We ran DFT (PBE) on ordered ZnSn0.5Ge0.5O3 (R3) ((0001) plane strained biaxially by -2%) and found that its volume is 10.8 Å³/atom.
When VBrCl (Cm) (external pressure of 2 GPa) is calculated with MACE-MPA-0+D3(BJ) (machine-learned potential) (remark: doubtful), the volume is 21.7 Å³/atom.
When Fe6Co6PtNi (P4mm) (external pressure of 8 GPa) is calculated with EAM (force field), the volume is 11.0 Å³/atom.
When Cs2TlFeF6 (Fm-3m) is calculated with PET-OMat-S (machine-learned potential), the volume is 20.6 Å³/atom.
We ran rev-vdW-DF2 on ordered Sn0.2Ge0.1Si0.7 (R3m) ((0001) plane strained biaxially by -3%) and found that its volume is 22.6 Å³/atom.
We ran MACE-MPA-0 (machine-learned potential) on Pt3Cu (Pmmm) and found that its volume is 14.8 Å³/atom.
When GeSi2N4 (P21/m) ((100) plane strained biaxially by -0.5%) is calculated with PET-OMat-S (machine-learned potential), the volume is 11.2 Å³/atom.
When TiCoCu2 (P4mm) (external pressure of 6 GPa) is calculated with DFT (PBEsol), the volume is 11.7 Å³/atom.